Calculations on YScPd in Pnma with r2SCAN yield an imaginary dielectric function ε_2 (interband only) at 0.5 eV of 57, an imaginary dielectric function ε_2 (interband only) at 0.75 eV of 31, an imaginary dielectric function ε_2 (interband only) at 1 eV of 21, an imaginary dielectric function ε_2 (interband only) at 1.25 eV of 23, an imaginary dielectric function ε_2 (interband only) at 1.5 eV of 23 and an imaginary dielectric function ε_2 (interband only) at 2 eV of 15. Calculations on Mg4Rh3Pd in I4/mmm with r2SCAN yield a spectral width of the indefinite-permittivity range of 0.00 eV and a mean ε2 over 800–2500 nm (interband only, no Drude term) of 21. With r2SCAN, we obtain for Sc3Cu8Ag in P3m1, No. 156 a L* of 79, a CIELAB a* (+ red, − green) of 2, a CIELAB yellow-blue coordinate b* of 4 and a chroma in the CIE L*a*b* colour space of 5. With r2SCAN+rVV10 shifted to the HSE06 gap, we obtain for C11H9Cl2NO6 in P-1, No. 2 a static index of refraction (electronic only) of 1.90, an electronic dielectric constant of 3.61, a n at 589 nm of 2.08, a birefringence in the long-wavelength limit of 0.578, a birefringence Δn at 589 nm of 0.676 and a direct absorption onset at α = 1 μm⁻¹ of 2.31 eV.